Computed values

formula, case, method, remark, ΔE_TS relative to the clean surface (gas-phase reference for both) [eV]
reaction Ru(acac)2(CO)2* → Ru(CH3C(O)CHC(CH2)O)(acac)(CO)2* + H* on Ru(0001) precovered with 15.7 Si per nm², "1.59 nm² cell, acac: acetylacetonate", RPBE//rev-vdW-DF2, "the search may have missed a lower arrangement of the layer; the barrier may be too low, as DFT didn't follow the whole path; it binds differently on the clean surface; the clean surface's cell may differ in width", 1.10
the reaction HCOO* → CO2* + H* on Rh(111) precovered with 11.9 F per nm², 1.01 nm² cell, r²SCAN+rVV10//rev-vdW-DF2, "the same calculation in rev-vdW-DF2 missed its lab check on clean surfaces' barriers; the barrier may be too high, as the path starts above the reactants' lowest state; the saddle is mainly another motion than the bond's breaking; the slab's lower magnetic state isn't used; it binds differently on the clean surface", 1.50
F–H bond scission in adsorbed HF on Mo(321) with a F precoverage of 10.8 × 10^14 cm⁻², slab area 1.11 × 10⁻¹⁴ cm² per cell, r²SCAN+rVV10//rev-vdW-DF2, "the same calculation in rev-vdW-DF2 missed its lab check on clean surfaces' barriers; the barrier may be too high, as the path starts above the reactants' lowest state; it binds differently on the clean surface", 0.85
reaction Ir(EtCp)(chd)* → Ir(cyclo[CH2CHCHCHCHCH])(EtCp)* + H* on Ir(111) precovered with 7.4 O per nm², "1.61 nm² cell, chd: 1,3-cyclohexadiene", RPBE//rev-vdW-DF2, it binds differently on the clean surface, 0.25